Computed values

rhombohedral Mo3Ta4 (0001) in R-3m, rhombohedral (6.5 Å thin film) was studied in optB88-vdW, where its calculated band gap equals 0.00 eV.
Within N12, orthorhombic B4NbTi2 in Immm, orthorhombic is found to have a density of states within about 0.4 eV of the Fermi level of 0.345 states/eV per atom.
Within HSE, tetragonal NiPt3 (100) in I4/mmm, tetragonal (7.7 Å thin film) (remark: doubtful) is found to have a work function of 5.24 eV.
Within r²SCAN, a neutral Si vacancy in tetragonal Ag2CaGeSi in I4mm, tetragonal (25 atoms/cell) is found to have a mean outward shift of the defect site's first shell of neighbours of -0.052 Å and a largest shift of a host atom of 0.151 Å.
A neutral P vacancy (next to 1 Hf and 8 Ti) in tetragonal ordered Hf0.5Ti1.5P in I4mm, tetragonal (30-atom supercell, referenced to the pure elements) was studied in HSE (remark: doubtful: it includes the strain energy of another functional's geometry), where its formation energy equals 5.33 eV.
cubic HgTl (110) in Pm-3m, cubic (13.3 Å thin film) was studied in r2SCAN+SOC, where its surface energy equals 0.28 J/m2.
trigonal BGaNP (11-20) in P3m1, trigonal (7.9 Å thin film) was studied in PET-OMat-S (machine-learned potential), where its surface energy equals 0.96 J/m2.
orthorhombic FeNiTi4 (010) in Cmmm, orthorhombic (14.3 Å thin film) was studied in EAM (force field), where its surface energy equals 1.61 J/m2.
orthorhombic CaO3Zr (001) in Pnma, orthorhombic (11.1 Å thin film) was studied in vdW-DF2, where its calculated band gap equals 3.91 eV.
Within DFT-LDA, cubic CuSn2 (110) in Fm-3m, cubic (11.3 Å thin film) (remark: doubtful) is found to have a density of states within about 0.2 eV of the Fermi level of 0.521 states/eV per atom.
trigonal S6SnTi2 in P-31m, trigonal was studied in rev-vdW-DF2, where its density of states within about 0.4 eV of the Fermi level equals 0.229 states/eV per atom.
A (100) surface slab of Au2BiPd2 (~14 Å thick, indexed on the ordered crystal's axes, outermost Au replaced by Cu) was studied in r²SCAN, where its work function equals 4.54 eV.
Within HSE12, orthorhombic ordered AlP0.2As0.2Sb0.6 (010) in Imm2, orthorhombic (6.3 Å thin film) is found to have an electron affinity of 4.80 eV.
rhombohedral BiKTe2 in R-3m, rhombohedral was studied in GGA-PBEsol, where its volume equals 36.0 Å³/atom.
A substitutional S impurity at the P site in monoclinic AsB2P in Cm, monoclinic (+1.2% equibiaxial strain in (10-10) ∥ cubic {211}, replacing 1 in every 9) was studied in HSE (remark: doubtful), where its substitution energy equals 2.32 eV.
orthorhombic Al2Ga2N2PSb in Amm2, orthorhombic was studied in GGA-PBEsol, where its volume equals 16.5 Å³/atom.
Within HSE, monoclinic AgAuPd (100) in C2, monoclinic (9.2 Å thin film) (remark: doubtful: it includes the strain energy of another functional's geometry) is found to have a surface energy of 0.98 J/m2.
A 2D sheet of monoclinic Nb7S12 in C2/m, monoclinic (1-layer-thick film) was studied in r2SCAN+D3(BJ), where its formation energy equals -1.31 eV/atom.
The (001) surface of scheelite-type CsTcO4 in I41/a (13.9 Å film) was studied in HSE, where its electron affinity equals 3.21 eV.
Within MACE-MPA-0 (machine-learned potential), orthorhombic IrLa4Lu2Te2 in Amm2, orthorhombic is found to have a volume of 28.9 Å³/atom.
Within r²SCAN, rhombohedral BiF6Tl in R-3, rhombohedral is found to have a lattice constant a of 5.407 Å and a lattice constant c of 16.12 Å.
Within optPBE-vdW, a neutral Fe-on-Ni antisite in Fe2CoNi in Cm (36-atom cell, from the pure elements) (remark: doubtful: it includes the strain energy of another functional's geometry) is found to have a formation energy of -0.03 eV.
Within GGA-PBEsol, Zn substituting for Ti in AlB2-type TiB2 in P6/mmm (1 in 8) is found to have a density of states within about 0.4 eV of the Fermi level of 0.175 states/eV per atom.
Within GGA-PBEsol, a substitutional Cd impurity at the Zn site in monoclinic IrO5SrZn in C2/c, monoclinic (1 of 4 replaced) (remark: doubtful) is found to have a substitution energy of 1.38 eV.